Calculated properties

m-Hf₀.₅Zr₀.₅O₂ (001) slab in vacuum (P21/c, 8 cation layers), hafnium planes alternating with zirconium planes, each surface having 2 oxygen atom(s) per 27 Å² cell replaced with 2 fluorine atoms apiece
functional: r2SCAN+rVV10
remark: not checked against measurements
spacing between cation layers 7 and 8 (counted from the face with the higher vacuum level): 2.628 Å

a free-standing (101) film of 8 cation layers cut from polar orthorhombic (Pca21) ZrO2, polar axis c, with 1 H2O taken up on each face per 37 Å² cell
functional: r2SCAN+rVV10
remark: not checked against measurements; it may have no barrier to the lower form; only metastable
spacing between cation layers 7 and 8 (counted from the polarization's positive face): 1.668 Å

a free-standing (011) film of 8 cation layers cut from monoclinic (P21/c) HfO2, with 3 NH3 taken up on each face per 37 Å² cell
functional: r2SCAN+rVV10
remark: not checked against measurements; sensitive to the arrangement of H
spacing between cation layers 7 and 8 (counted from the face with the higher vacuum level): 1.484 Å

substrate-free film of 10 cation layers cut parallel to (112̄0) from a wurtzite-type GaN crystal (P63mc), 29 Å² surface cell, 3 H₂O added to each of the top and bottom faces
functional: r2SCAN+rVV10
remark: not checked against measurements; some molecules are loosely bound and turn easily; sensitive to the arrangement of H
spacing between cation layers 7 and 8 (counted from the face with the higher vacuum level): 1.603 Å
spacing between cation layers 8 and 9 (counted from the face with the higher vacuum level): 1.566 Å
spacing between cation layers 9 and 10 (counted from the face with the higher vacuum level): 1.635 Å